DFT results

Formula & Symmetry & System & Method & Result \\
\hline
ordered Ge0.5Si0.5O2 & No. 4 & at 4 GPa & r2SCAN & lattice constant a 4.645 Å; lattice constant b 8.003 Å; lattice constant c 4.931 Å; density 3.370 g/cm³; mean distance to the nearest neighbour 1.627 Å; shortest distance from Si to its first shell of neighbours 1.595 Å \\
Co5Ir & No. 12 & - & PBEsol & net moment 1.3 μB per atom \\